the reaction CH3N(CH3)CHC(CH2)O* + O* → CH3N(CH2)CHC(CH2)O* + OH* on Cu(111) by r²SCAN+rVV10//rev-vdW-DF2 (remark: not checked against measurements) -> energy change of the surface reaction, each species adsorbed on its own -0.19 eV
CH3NH2* → CH3* + NH2* on Rh(111) by rev-vdW-DF2 (remark: not checked against measurements) -> energy change of the surface reaction, each species adsorbed on its own 0.15 eV
SiO2 (amorphous, Si-CH3 surface density 4.1/nm²), reaction HfCp(NMe2)3 → Hf(C5H5)(NMe2)2* + NMe2* (opening one of the surface's Si-O bonds; HfCp(NMe2)3 = (cyclopentadienyl)tris(dimethylamido)hafnium), supercell area of 1.45 nm² by optB88-vdW//r²SCAN+rVV10 (remark: not checked against measurements; may include the release of crowding strain; one patch of a glass that a learned potential made; the slab may have a lower form) -> adsorbed-product state energy with respect to the isolated reactants -0.68 eV
reaction acac* → CH3CCHC(CH3)O* + O* on Al-terminated θ-CuAl2(001), acac: acetylacetonate by optB88-vdW//rev-vdW-DF2 (remark: not checked against measurements; the surface itself rearranges) -> energy change of the surface reaction, each species adsorbed on its own -1.30 eV
the reaction RuH(PF3)* → Ru(PF3)* + H* on Al-terminated RuAl(100) by RPBE//rev-vdW-DF2 (remark: this method puts whole depositions too far uphill) -> energy change of the surface reaction, each species adsorbed on its own 0.33 eV
a-Ta2O5 with an OH site density of 4.7 sites/nm², reaction Ru(tmm)(CO)3 → Ru(tmm)(CO)2* + CO (Ru(tmm)(CO)3 = tricarbonyl(trimethylenemethane)ruthenium) at a full inhibitor layer of ethanol (bound by EtOH + OH* → C2H5O* + H2O; 4.7 per nm²), less one molecule per cell,, supercell area of 1.27 nm² by rev-vdW-DF2//r²SCAN+rVV10 (remark: not checked against measurements; one patch of a glass that a learned potential made; the slab has a lower form) -> adsorbed-product state energy with respect to the isolated reactants 1.41 eV, reaction energy between isolated reactants and isolated products 1.54 eV
elementary step HCOOH* + O* → HCOO* + OH* on Mo(321) by RPBE//rev-vdW-DF2 (remark: not checked against measurements) -> energy change of the surface reaction, each species adsorbed on its own -0.82 eV
pristine TiN(100), reaction [C2H2N3]* + MoO2Cl2 → Cl* + [C2H2N3]MoO2Cl* at a full inhibitor layer of 1,2,4-triazole (bound by triazole → C2H2N3* + ½ H2; 5.6 per nm²), less one molecule per cell,, supercell area of 1.78 nm² by rev-vdW-DF2//r²SCAN+rVV10 (remark: not checked against measurements; in the adsorbed product the ligand only bridges to the surface) -> adsorbed-product state energy with respect to the isolated reactants -1.98 eV
Si(100)-(2×1), with one H on each dimer atom, etch step (*Ge)2(*GeH)SiH + H2O2(g) → (*Ge)2SiH(OH) + *GeH(OH) (H2O2 breaking the Si-Ge dimer bond; Ge in place of three of the site's Si neighbours), 1.18 nm² cell by RPBE//r²SCAN+rVV10 (remark: not checked against measurements) -> energy of the product relative to the separated reactants -3.77 eV
loss of one H atom from adsorbed C2H6 to the Ni(111) surface, leaving C2H5* and H* by optB88-vdW//rev-vdW-DF2 (remark: not checked against measurements) -> energy change of the surface reaction, each species adsorbed on its own 0.21 eV
CCCC* dissociation to 2 C2* on the Co/Si termination of CoSi(100) by optB88-vdW//rev-vdW-DF2 (remark: not checked against measurements) -> energy change of the surface reaction, each species adsorbed on its own 0.01 eV
CH2CHCHC(a) → CHCHCHC(a) + H(a) on Al3Sc(111)-Al/Sc by rev-vdW-DF2 (remark: not checked against measurements) -> energy change of the surface reaction, each species adsorbed on its own -0.30 eV